normal O site near the interface of an amorphous Al2O3 film on amorphous In3GaZn2O8, 3.2 Å into the amorphous Al2O3 from interface 1, total charge +1, reaction: O-H → H on another O, sought towards the channel's middle by r2SCAN + transition-state theory with a kT/h prefactor (remark: one path at one site in one model; not checked against measurements) => common logarithm of the forward rate coefficient in s⁻¹, with zero-point correction, at 125 °C 9.9, common logarithm of the forward rate coefficient in s⁻¹, with zero-point correction, at 400 °C 11.3
a-Al2O3/a-InGaZnO4 interface with a nearby oxygen vacancy, 1.4 Å into the amorphous Al2O3 from interface 2, total charge +1, reaction: H in the O vacancy → the vacancy + H on a nearby anion by r2SCAN + transition-state theory with a kT/h prefactor (remark: one path at one site in one model; not checked against measurements) => common logarithm of the forward rate coefficient in s⁻¹, with zero-point correction, at 125 °C -18.0, common logarithm of the forward rate coefficient in s⁻¹, with zero-point correction, at 400 °C -5.1
dangling bond of Si3≡Si• type near the Si(001)/HfO2 interface, 0.7 Å into the Si from interface 2, the lower (001) face of Si against HfO2, total charge +1, reaction: Si-H → bare Si + H in a nearby bond by r2SCAN + transition-state theory with a kT/h prefactor (remark: one path at one site in one model; a carrier stays in the bands, so the reacting atoms have another charge; the same calculation in HSE06 missed its lab check) => common logarithm of the forward rate coefficient in s⁻¹, with zero-point correction, at 125 °C -10.1, common logarithm of the forward rate coefficient in s⁻¹, with zero-point correction, at 400 °C -0.5
O vacancy near the SiO2/GaN interface, polar faces of GaN, 0.7 Å into the amorphous SiO2 from interface 1, the Ga face, (0001), of GaN against SiO2, total charge +2, reaction: H in the O vacancy + H on a nearby anion → the vacancy + H2 by r2SCAN + transition-state theory with a kT/h prefactor (remark: one path at one site in one model; the reactants have a lower arrangement; not checked against measurements) => common logarithm of the forward rate coefficient in s⁻¹, with zero-point correction, at 125 °C -5.3, common logarithm of the forward rate coefficient in s⁻¹, with zero-point correction, at 400 °C 2.4
O vacancy near the SiO2/Si(001) interface (model 2), 5.0 Å into the amorphous SiO2 from interface 1, total charge 0, reaction: Si-Si + H2O → Si-OH + H-Si by r2SCAN + transition-state theory with a kT/h prefactor (remark: one path at one site in one model; may include a change elsewhere in the stack; not checked against measurements) => common logarithm of the forward rate coefficient in s⁻¹, with zero-point correction, at 125 °C -3.3, common logarithm of the forward rate coefficient in s⁻¹, with zero-point correction, at 400 °C 3.6, base-10 logarithm of the reverse rate constant (s⁻¹) including zero-point energy at 125 °C -25.1, base-10 logarithm of the reverse rate constant (s⁻¹) including zero-point energy at 400 °C -9.3
interfacial Si dangling bond with two Si and one Ge neighbours at HfO2/SiO2 on Si0.75Ge0.25(001) coherently strained to Si, 0.4 Å into the Si0.75Ge0.25 from interface 1, the upper (001) face of Si0.75Ge0.25 against SiO2, total charge 0, reaction: Si• + H2 → Si-H + H by r2SCAN + transition-state theory with a kT/h prefactor (remark: one path at one site in one model; the released atom ends up bonded, not free; a higher saddle may be missing; the same calculation in HSE06 missed its lab check) => common logarithm of the forward rate coefficient in s⁻¹, with zero-point correction, at 125 °C -2.5, common logarithm of the forward rate coefficient in s⁻¹, with zero-point correction, at 400 °C 4.0
a Si dangling bond (backed by three N) near the interface of Si3N4 on the polar faces of Al0.25Ga0.75N, 1.0 Å into the amorphous Si3N4 from interface 2, the N face, (000-1), of Al0.25Ga0.75N against Si3N4, total charge 0, reaction: Si-H → bare Si + H on a nearby anion by RPBE + transition-state theory with a kT/h prefactor (remark: one path at one site in one model; a route with other bond changes is lower; not checked against measurements) => common logarithm of the forward rate coefficient in s⁻¹, with zero-point correction, at 125 °C -20.0, common logarithm of the forward rate coefficient in s⁻¹, with zero-point correction, at 400 °C -6.3, base-10 logarithm of the reverse rate constant (s⁻¹) including zero-point energy at 125 °C -2.3, base-10 logarithm of the reverse rate constant (s⁻¹) including zero-point energy at 400 °C 4.1
O vacancy near the interface of SiO2 on 4H-SiC, polar (0001)/(000-1) faces, 0.4 Å into the amorphous SiO2 from interface 2, the C face, (000-1), of 4H-SiC against SiO2, total charge +1, reaction: among the atoms of Si-H-C, a step that breaks C-H and forms C-Si and O-H by HISS + transition-state theory with a kT/h prefactor (remark: one path at one site in one model; a more direct path may be much lower; not checked against measurements) => common logarithm of the forward rate coefficient in s⁻¹, with zero-point correction, at 125 °C -10.4, common logarithm of the forward rate coefficient in s⁻¹, with zero-point correction, at 400 °C -0.7
a regular Si-Si bond near the interface of Si4O5N2 on Si(001), 1.0 Å into the Si from interface 1, total charge 0, reaction: Si-Si + H2O → Si-OH + H-Si by r2SCAN + transition-state theory with a kT/h prefactor (remark: one path at one site in one model; not checked against measurements) => common logarithm of the forward rate coefficient in s⁻¹, with zero-point correction, at 125 °C -11.1, common logarithm of the forward rate coefficient in s⁻¹, with zero-point correction, at 400 °C -1.1, base-10 logarithm of the reverse rate constant (s⁻¹) including zero-point energy at 125 °C -9.5, base-10 logarithm of the reverse rate constant (s⁻¹) including zero-point energy at 400 °C -0.1
As_2O≡Ga• near Al2O3 on cation-terminated In0.5Ga0.5As(001), 0.5 Å into the In0.5Ga0.5As from interface 2, the lower cation-terminated (001) face of In0.5Ga0.5As against Al2O3, total charge 0, reaction: Ga-H + H′2 → Ga-H′ + HH′ by r2SCAN + transition-state theory with a kT/h prefactor (remark: one path at one site in one model; the reactants have a lower arrangement; not checked against measurements) => common logarithm of the forward rate coefficient in s⁻¹, with zero-point correction, at 125 °C 10.0, common logarithm of the forward rate coefficient in s⁻¹, with zero-point correction, at 400 °C 11.4
O vacancy near the interface of HfO2/SiO2 on the Si(001) substrate, 0.3 Å into the Si from interface 1, the upper (001) face of Si against SiO2, total charge 0, reaction: Si-Si + HF → Si-F + H-Si by r2SCAN+rVV10 + transition-state theory with a kT/h prefactor (remark: one path at one site in one model; not checked against measurements) => common logarithm of the forward rate coefficient in s⁻¹, with zero-point correction, at 125 °C -0.1, common logarithm of the forward rate coefficient in s⁻¹, with zero-point correction, at 400 °C 5.5, base-10 logarithm of the reverse rate constant (s⁻¹) including zero-point energy at 125 °C -7.1, base-10 logarithm of the reverse rate constant (s⁻¹) including zero-point energy at 400 °C 1.3
a Si dangling bond (backed by two Si and one O) near the interface of SiO2 on Si0.75Ge0.25(001) strained to Si, 0.7 Å into the Si0.75Ge0.25 from interface 2, total charge 0, reaction: Si• + H2 → Si-H + H by HSE06 + transition-state theory with a kT/h prefactor (remark: one path at one site in one model; the released atom ends up bonded, not free; this method missed its lab check) => common logarithm of the forward rate coefficient in s⁻¹, with zero-point correction, at 125 °C 8.6, common logarithm of the forward rate coefficient in s⁻¹, with zero-point correction, at 400 °C 10.6, base-10 logarithm of the reverse rate constant (s⁻¹) including zero-point energy at 125 °C 8.6, base-10 logarithm of the reverse rate constant (s⁻¹) including zero-point energy at 400 °C 10.6
regular Si-N bond near the interface of Si3N4 on the polar faces of GaN, 1.1 Å into the amorphous Si3N4 from interface 2, the N face, (000-1), of GaN against Si3N4, total charge 0, reaction: Si-N + HF → Si-F + H-N by RPBE + transition-state theory with a kT/h prefactor (remark: one path at one site in one model; the bonds that change differ from those named; may include a change elsewhere in the stack; not checked against measurements) => common logarithm of the forward rate coefficient in s⁻¹, with zero-point correction, at 125 °C -27.1, common logarithm of the forward rate coefficient in s⁻¹, with zero-point correction, at 400 °C -10.5, base-10 logarithm of the reverse rate constant (s⁻¹) including zero-point energy at 125 °C -23.1, base-10 logarithm of the reverse rate constant (s⁻¹) including zero-point energy at 400 °C -8.1
O vacancy close to the o-Hf0.5Zr0.5O2(100)/a-SiO2 heterointerface, 5.0 Å into the amorphous SiO2 from interface 1, total charge 0, reaction: Si-Si + H2 → Si-H + H-Si by HSE06 + transition-state theory with a kT/h prefactor (remark: one path at one site in one model; may include a change elsewhere in the stack; not checked against measurements) => common logarithm of the forward rate coefficient in s⁻¹, with zero-point correction, at 125 °C -14.5, common logarithm of the forward rate coefficient in s⁻¹, with zero-point correction, at 400 °C -3.1, base-10 logarithm of the reverse rate constant (s⁻¹) including zero-point energy at 125 °C -21.4, base-10 logarithm of the reverse rate constant (s⁻¹) including zero-point energy at 400 °C -7.1
a-HfO2/a-InGaZnO4 interface with a nearby oxygen vacancy, 0.1 Å into the amorphous InGaZnO4 from interface 2, total charge +1, reaction: H in the O vacancy → the vacancy + H on a nearby anion by HISS + transition-state theory with a kT/h prefactor (remark: one path at one site in one model; not checked against measurements) => common logarithm of the forward rate coefficient in s⁻¹, with zero-point correction, at 125 °C -4.5, common logarithm of the forward rate coefficient in s⁻¹, with zero-point correction, at 400 °C 2.8
a-Al2O3/a-InGa3Zn2O8 interface with a nearby oxygen vacancy, 4.9 Å into the amorphous InGa3Zn2O8 from interface 1, total charge +1, reaction: H in the O vacancy → the vacancy + H on a nearby anion by HSE06 + transition-state theory with a kT/h prefactor (remark: one path at one site in one model; not checked against measurements) => common logarithm of the forward rate coefficient in s⁻¹, with zero-point correction, at 125 °C 4.4, common logarithm of the forward rate coefficient in s⁻¹, with zero-point correction, at 400 °C 8.1, base-10 logarithm of the reverse rate constant (s⁻¹) including zero-point energy at 125 °C 7.0, base-10 logarithm of the reverse rate constant (s⁻¹) including zero-point energy at 400 °C 9.6
threefold-coordinated Ge atom bonded to two Ge and one O, close to the Al2O3/Ge(001) interface, 0.9 Å into the Ge from interface 1, the upper (001) face of Ge against Al2O3, total charge 0, reaction: Ge• + H2 → Ge-H + H by r2SCAN+rVV10 + transition-state theory with a kT/h prefactor (remark: one path at one site in one model; the released atom ends up bonded, not free; not checked against measurements) => common logarithm of the forward rate coefficient in s⁻¹, with zero-point correction, at 125 °C 5.7, common logarithm of the forward rate coefficient in s⁻¹, with zero-point correction, at 400 °C 8.9
an O vacancy near the interface of amorphous Al2O3 on ZnO(11-20), 0.5 Å into the ZnO from interface 1, total charge 0, reaction: the O vacancy + H2 → 2 H on its cations by HSE06 + transition-state theory with a kT/h prefactor (remark: one path at one site in one model; the H2 is bound to the site; not checked against measurements) => common logarithm of the forward rate coefficient in s⁻¹, with zero-point correction, at 125 °C 5.1, common logarithm of the forward rate coefficient in s⁻¹, with zero-point correction, at 400 °C 8.5, base-10 logarithm of the reverse rate constant (s⁻¹) including zero-point energy at 125 °C -4.4, base-10 logarithm of the reverse rate constant (s⁻¹) including zero-point energy at 400 °C 2.9
normal O site near the interface of an amorphous HfO2 film on amorphous In3GaZn2O8, 5.5 Å into the amorphous HfO2 from interface 1, total charge +1, reaction: O-H → H on another O, sought towards the channel's middle by HISS + transition-state theory with a kT/h prefactor (remark: one path at one site in one model; not checked against measurements) => common logarithm of the forward rate coefficient in s⁻¹, with zero-point correction, at 125 °C 9.9, common logarithm of the forward rate coefficient in s⁻¹, with zero-point correction, at 400 °C 11.3
a-Al2O3/a-InGaZn4O7 interface with a nearby oxygen vacancy, 1.4 Å into the amorphous InGaZn4O7 from interface 2, total charge +1, reaction: H in the O vacancy → the vacancy + H on a nearby anion by r2SCAN + transition-state theory with a kT/h prefactor (remark: one path at one site in one model; not checked against measurements) => common logarithm of the forward rate coefficient in s⁻¹, with zero-point correction, at 125 °C -7.7, common logarithm of the forward rate coefficient in s⁻¹, with zero-point correction, at 400 °C 0.9
a Ge dangling bond (backed by three Ge) near the interface of GeO2 on Ge(001), 0.9 Å into the Ge from interface 1, total charge +1, reaction: Ge-H + H in a bond of the channel → bare Ge + H2 by r2SCAN + transition-state theory with a kT/h prefactor (remark: one path at one site in one model; an end point may not be fully relaxed; more than one step, with one saddle converged; the reactants have a lower arrangement; a lower spin state wasn't relaxed; not checked against measurements) => common logarithm of the forward rate coefficient in s⁻¹, with zero-point correction, at 125 °C 0.9, common logarithm of the forward rate coefficient in s⁻¹, with zero-point correction, at 400 °C 6.0
a-HfO2/a-InGaZn4O7 interface with a nearby oxygen vacancy, 2.9 Å into the amorphous InGaZn4O7 from interface 2, total charge +2, reaction: H in the O vacancy + H on a nearby anion → the vacancy + H2 by HSE06 + transition-state theory with a kT/h prefactor (remark: one path at one site in one model; the reactants have a lower arrangement; not checked against measurements) => common logarithm of the forward rate coefficient in s⁻¹, with zero-point correction, at 125 °C 4.1, common logarithm of the forward rate coefficient in s⁻¹, with zero-point correction, at 400 °C 7.9
unbroken, regular In-O bond in the vicinity of the a-SiO2-on-a-InGaZnO4 interface (model no. 2), 0.2 Å into the amorphous SiO2 from interface 2, total charge 0, reaction: In-O + H2 → In-H + H-O by RPBE + transition-state theory with a kT/h prefactor (remark: one path at one site in one model; may include a change elsewhere in the stack; not checked against measurements) => common logarithm of the forward rate coefficient in s⁻¹, with zero-point correction, at 125 °C -3.1, common logarithm of the forward rate coefficient in s⁻¹, with zero-point correction, at 400 °C 3.7, base-10 logarithm of the reverse rate constant (s⁻¹) including zero-point energy at 125 °C 10.7, base-10 logarithm of the reverse rate constant (s⁻¹) including zero-point energy at 400 °C 11.8
a-HfO2/a-InGa3Zn2O8 interface with a nearby oxygen vacancy, 2.0 Å into the amorphous HfO2 from interface 1, total charge +2, reaction: H in the O vacancy + H on a nearby anion → the vacancy + H2 by HISS + transition-state theory with a kT/h prefactor (remark: one path at one site in one model; not checked against measurements) => common logarithm of the forward rate coefficient in s⁻¹, with zero-point correction, at 125 °C 3.2, common logarithm of the forward rate coefficient in s⁻¹, with zero-point correction, at 400 °C 7.4, base-10 logarithm of the reverse rate constant (s⁻¹) including zero-point energy at 125 °C 5.5, base-10 logarithm of the reverse rate constant (s⁻¹) including zero-point energy at 400 °C 8.8
a-HfO2/a-Al2O3 interface with a nearby oxygen vacancy, 0.9 Å into the amorphous HfO2 from interface 1, total charge 0, reaction: among the atoms of the O vacancy + H2, a step that breaks Hf-H, Hf-H and Al-H and forms Hf-H, Hf-H and Al-H by r2SCAN+rVV10 + transition-state theory with a kT/h prefactor (remark: one path at one site in one model; a more direct path may be much lower; not checked against measurements) => common logarithm of the forward rate coefficient in s⁻¹, with zero-point correction, at 125 °C -10.2, common logarithm of the forward rate coefficient in s⁻¹, with zero-point correction, at 400 °C -0.5, base-10 logarithm of the reverse rate constant (s⁻¹) including zero-point energy at 125 °C -10.2, base-10 logarithm of the reverse rate constant (s⁻¹) including zero-point energy at 400 °C -0.5
a-HfO2/a-SiO2 interface with a nearby oxygen vacancy, 5.4 Å into the amorphous SiO2 from interface 1, total charge +1, reaction: Si-H-Si → Si-Si + H on a nearby anion by HISS + transition-state theory with a kT/h prefactor (remark: one path at one site in one model; not checked against measurements) => common logarithm of the forward rate coefficient in s⁻¹, with zero-point correction, at 125 °C -15.1, common logarithm of the forward rate coefficient in s⁻¹, with zero-point correction, at 400 °C -3.4, base-10 logarithm of the reverse rate constant (s⁻¹) including zero-point energy at 125 °C -16.5, base-10 logarithm of the reverse rate constant (s⁻¹) including zero-point energy at 400 °C -4.2
Ge dangling bond bonded to two Si atoms and one Ge atom near the interface between SiO2 and fully relaxed Si0.25Ge0.75(001), 1.4 Å into the Si0.25Ge0.75 from interface 1, total charge 0, reaction: Ge• + HF → Ge-F + H by r2SCAN + transition-state theory with a kT/h prefactor (remark: one path at one site in one model; the released atom ends up bonded, not free; not checked against measurements) => common logarithm of the forward rate coefficient in s⁻¹, with zero-point correction, at 125 °C -5.2, common logarithm of the forward rate coefficient in s⁻¹, with zero-point correction, at 400 °C 2.4, base-10 logarithm of the reverse rate constant (s⁻¹) including zero-point energy at 125 °C -2.5, base-10 logarithm of the reverse rate constant (s⁻¹) including zero-point energy at 400 °C 4.0
dangling bond of Si3≡Si• type near the Si(001)/Si2N2O interface, 1.0 Å into the Si from interface 2, total charge 0, reaction: Si-H + H2O → Si-OH + H2 by r2SCAN+rVV10 + transition-state theory with a kT/h prefactor (remark: one path at one site in one model; the bonds that change differ from those named; not checked against measurements) => common logarithm of the forward rate coefficient in s⁻¹, with zero-point correction, at 125 °C -1.3, common logarithm of the forward rate coefficient in s⁻¹, with zero-point correction, at 400 °C 4.7, base-10 logarithm of the reverse rate constant (s⁻¹) including zero-point energy at 125 °C -1.9, base-10 logarithm of the reverse rate constant (s⁻¹) including zero-point energy at 400 °C 4.4
a Ge dangling bond (backed by two Ge and one O) near the interface of SiO2 on Ge(001), 0.6 Å into the Ge from interface 1, total charge 0, reaction: Ge• + H2 → Ge-H + H by r2SCAN+rVV10 + transition-state theory with a kT/h prefactor (remark: one path at one site in one model; the released atom ends up bonded, not free; not checked against measurements) => common logarithm of the forward rate coefficient in s⁻¹, with zero-point correction, at 125 °C 3.7, common logarithm of the forward rate coefficient in s⁻¹, with zero-point correction, at 400 °C 7.7